First-principles data

At the r²SCAN level, Y₂PtAs₂ [P6₃mc] shows a formation energy of -1.52 eV/atom.
According to r²SCAN, RbLu₂F₇ [Cccm] has a formation energy of -4.12 eV/atom.
At the r2SCAN+rVV10 level, ZnIn₂ZrS₄ [P2/m] shows a formation energy of -0.94 eV/atom.
At the r²SCAN level, Na3HoCl6 [R-3] (no spin) shows a formation energy of -2.32 eV/atom.
At the r2SCAN+rVV10 level, Tl₂Cu₂HfSe₄ [C222] shows a formation energy of -0.72 eV/atom.
According to r2SCAN+rVV10, RbCa2ScO4 [Cmmm] has a formation energy of -3.07 eV/atom.
According to HSE06+D3, C₆H₄O₄N₄ [P-1] has a formation energy of -0.54 eV/atom.
At the HSE level, ordered Mg₀.₅Zn₀.₅O [P4/mmm] shows a formation energy of -2.11 eV/atom.